Computed values

[PBEsol] SnGe2SiO8 in P-1, no. 2, +2% biaxial strain in the (001) plane: lattice constant a = 4.564 Å, lattice constant b = 5.408 Å, lattice constant c = 5.271 Å, density = 5.866 g/cm³, mean distance to the nearest neighbour = 1.858 Å, shortest distance from O to its first shell of neighbours = 1.802 Å
[PBEsol] half-Heusler ScPdSb in F-43m, no. 216, +0.75% biaxial strain in the (110) plane: lowest optical phonon at the zone centre (negative if imaginary) = 169.8 cm⁻¹